r²SCAN run on SrNi₄Ga₆ in P6̄m2 finished: wavelength of the dip in reflectivity = 400 nm, dip reflectance = 44 %
r²SCAN run on YMg₃Pd₂ in Immm finished: atomic volume = 20.7 Å³/atom
r2SCAN+rVV10 run on TiTaSe in P4/nmm finished: rigidity modulus = 48.6 GPa, Young's modulus = 119 GPa, Poisson ratio (ν) = 0.23, mass density = 9.21 g/cm^3, B = 57.7 GPa, elastic anisotropy (universal index) = 2.5
r²SCAN run on Sm₃Pt₇Sb₄ in C2/m finished: antimony 5p occupation number per atom = 3.4, occupied Sb 5p band center relative to the Fermi level = -4.11 eV
r²SCAN run on 3R-AgRhO₂ finished: first-order pressure coefficient of the electronic gap = 4.2 meV/GPa, computed slope of Eg versus the natural logarithm of volume = -0.68 eV, computed hydrostatic deformation potential of the lowest direct gap (dE/d ln V) = -0.74 eV, B = 160 GPa
r²SCAN run on BaBe₂N₂ in I4/mcm finished: rigidity modulus = 63.6 GPa, Young's modulus = 159 GPa, Poisson ratio (ν) = 0.25, mass density = 4.53 g/cm^3, B = 97.4 GPa, elastic anisotropy (universal index) = 1.7
r2SCAN+U+rVV10 run on K₂BaMnBr₆ in P2₁/c finished: depth of the opposite-spin VBM below the overall VBM = 0.49 eV, energy of the other spin channel's band edge above the conduction band minimum = 0.09 eV
r2SCAN+U run on Mg14CoAlO16 in Pmmm finished: atomic volume = 9.3 Å³/atom
r²SCAN run on Mg₃Zn₂In₂ in C2/m finished: average QTAIM atomic volume of Mg = 8.0 Å3, average QTAIM atomic volume of Zn = 26.0 Å3, average QTAIM atomic volume of In = 34.8 Å3
r²SCAN run on Pt5Au in C2/m finished: optical reflectivity R at 450 nm = 68 %, optical reflectivity R at 550 nm = 74 %, optical reflectivity R at 633 nm = 76 %, optical reflectivity R at 650 nm = 77 %
r2SCAN+U shifted to the HSE06 gap run on CaFeV(P2O7)2 in P1 finished: computed optical absorption onset relative to Eg = 0.09 eV, E_onset (direct absorption, α = 10/μm) = 4.64 eV, direct absorption coefficient at 589 nm = 0.00 per μm, ideal solar cell efficiency for a 0.5 μm thick absorber with direct absorption only = 6.4 %
r²SCAN run on LaSc₂Cu₉ in P6₃/mmc finished: plasma energy ħω_p = 3.66 eV, r.m.s. Fermi speed = 3.38 ×10⁵ m/s, ρ0 × λ = 13.2 ×10⁻¹⁶ Ω m², plasma frequency along the direction where it is lowest = 3.40 eV, largest principal value of ωp = 3.79 eV, ρλ product along the best axis = 12.3 ×10⁻¹⁶ Ω m²